Computed values

the (100) VWO$_{4}$ surface (space group Cmmm) (13.2 Å film) was studied in r2SCAN (remark: not the ground state), where its D(E) averaged from about 0.2 eV below to about 0.2 eV above E$_{F}$ equals 0.303 states/eV per atom, its degree of spin polarisation around E$_{F}$ equals 62.70 % and its highest spin magnetic moment among all atomic sites equals 1.369 Bohr magnetons.
The (110) surface of W2MoSi6 (space group I4/mmm) (4.5 Å film) was studied in optB88-vdW, where its D(E) averaged from about 0.2 eV below to about 0.2 eV above E$_{F}$ equals 0.691 states/eV per atom.
the (100) PtTiSi$_{2}$ surface (space group Pmn2$_{1}$) (6.0 Å film) was studied in PBE, where its D(E) averaged from about 0.2 eV below to about 0.2 eV above E$_{F}$ equals 0.616 states/eV per atom.
Within r2SCAN, GaIn$_{2}$NAs$_{2}$ (space group Imm2) is found to have a D(E) averaged from about 0.2 eV below to about 0.2 eV above E$_{F}$ of 0.080 states/eV per atom.
Within PBE+D3(BJ), a 2D sheet of Hf$_{3}$SSe$_{3}$Te$_{2}$ (space group Cm) (1 layer) is found to have a D(E) averaged from about 0.2 eV below to about 0.2 eV above E$_{F}$ of 0.161 states/eV per atom.
Within PBE, the (101) NiCoSi$_{4}$ surface (space group P4/mmm) (9.2 Å film) (remark: doubtful: the k-mesh, or the interpolation on it, may be too coarse) is found to have a D(E) averaged from about 0.2 eV below to about 0.2 eV above E$_{F}$ of 0.229 states/eV per atom.
Within PBE+D3(BJ), a sheet of TaSe2 (space group P63/mmc) (2 layers) is found to have a D(E) averaged from about 0.2 eV below to about 0.2 eV above E$_{F}$ of 0.804 states/eV per atom.
Within LDA, CuAl2-type FeZr$_{2}$ is found to have a D(E) averaged from about 0.2 eV below to about 0.2 eV above E$_{F}$ of 1.010 states/eV per atom.